Formula & System & Functional & Remark & Result \\
\hline
Cu at the fcc Ir Σ9 (114)[1-10] symmetric tilt GB & segregation site: most compressed Ir, boundary area per solute atom = 1.25 nm² & r2SCAN & this method missed its lab check & impurity segregation energy with respect to the substitutional position in bulk Ir (negative = attractive) -0.08 eV \\
amorphous In-Ga oxide (In:Ga = 1:1) & Ga atom (neighbours O at 1.88, 1.91, 1.98 and 1.99 Å; H at 1.69 Å; nearest metal Ga at 2.89 Å; 1.69 Å from the defect) at an O vacancy with one H 4.3 Å away (charge -1; as H on metal; the missing O was bonded to 1 In and 2 Ga; the metals nearest to the vacant site are Ga at 1.6 Å, Ga at 1.7 Å, In at 1.8 Å, Ga at 2.7 Å and Ga at 4.2 Å) & LAK on r2SCAN geometries & such values missed their lab check; a learned potential made the glass; metals trap two of the electrons, and in HSE06 such forms are almost never as stable as charge +1 & ⁷¹Ga quadrupole coupling constant (C_Q) 20.0 MHz; EFG asymmetry parameter η 0.84 \\